Computed values

Task: estimate the rev-vdW-DF2 result for the decomposition of adsorbed SiCl2F2 to adsorbed SiCl2F and adsorbed F on silicon-terminated HfSi(210) (indexed with b < c < a) (remark: DFT didn't follow the whole path).
Answer: d(F–Si) at the transition state for the bond being cleaved 1.67 Å, absolute value of the transition-state imaginary frequency, frozen slab 107 cm-1, net adsorbate charge at the transition state from Bader analysis -0.31 e and zero-point vibrational energy correction to the forward reaction barrier -0.03 eV